According to r²SCAN+U fit to orders, rhombohedral MnPdF₆ in R-3 has a magnon band width W_mag (fit to spin configurations) of 12 meV, a θCW (fit to energies of magnetic configurations) of 9 K, a spin-wave velocity (total-energy mapping) of 4.7 km/s and a T_N^MF (total-energy mapping) of 88 K.
At the DFT-r2SCAN level, hexagonal ZrRhSn in P-62c shows a mass per unit volume of 9.12 g/cm3, an energy above the lowest-energy combination of other phases of -110 meV per atom, a cohesive energy of 5.64 eV per atom and a density of states at the Fermi energy of 0.40 per eV per atom.
At the DFT-PBEsol level, tetragonal SrCuF₄ in I4/mcm shows a net magnetic moment μ of 0.00 μ_B/atom.
According to HSEsol, tetragonal Li₅InTe₄ in I-42m has an enthalpy of formation of -0.92 eV per atom.
According to a learned potential, on a structure that the potential relaxed and DFT didn't, Li6AlSn in Fm-3m has a volume of the MLFF-optimized structure without DFT optimization of 17.75 Å^3/atom, a MLIP formation energy (MLIP-relaxed structure, no DFT relaxation) of -0.163 eV per atom and a MLIP energy above competing phases (MLIP-relaxed structure, no DFT relaxation) of 159 meV per atom.
At the r²SCAN+U level, SrV4O9 in P4/n shows a computed band gap of 2.34 eV.
According to DFT-r2SCAN, trigonal LiSrGaN₂ in P3m1 has a computed band gap of 0.93 eV.
According to DFT-PBE, orthorhombic Cs₂PtCr₂S₄ in Cmme has a mean atomic volume of 27.9 Å^3/atom.
At the DFT-r2SCAN level, hexagonal V₃Mo₂GaC₄ in P-6m2 shows a mass per unit volume of 7.27 g/cm3, an energy above the lowest-energy combination of other phases of 72 meV per atom, a cohesive energy of 6.22 eV per atom and a density of states at the Fermi energy of 0.45 per eV per atom.
At the r²SCAN+rVV10 level, Na3TeF7 in Cm shows a mean atomic volume of 13.9 Å^3/atom.
At the r²SCAN+rVV10 level, tetragonal CsMnWCl₇ in P4₂/mmc shows a mean atomic volume of 25.9 Å^3/atom.
At the DFT-HSE06 level, Na9Sm6NbO16 in P2/m (remark: 4f moments left out) shows a net magnetic moment μ of 0.00 μ_B/atom.
At the DFT-HSE06 level, orthorhombic Na₂AgAs in Cmcm shows a computed band gap of 1.25 eV.
According to DFT-r2SCAN, Ni9Ga7 in I4/mmm has a bulk modulus K of 178 GPa.
According to DFT-r2SCAN, LuNi2 Laves phase in Fd-3m has a mass per unit volume of 11.31 g/cm3, a cohesive energy of 5.01 eV per atom and a density of states at the Fermi energy of 0.57 per eV per atom.
According to DFT-r2SCAN, rhombohedral KNaAu₃In in R3m has a mean atomic volume of 22.9 Å^3/atom.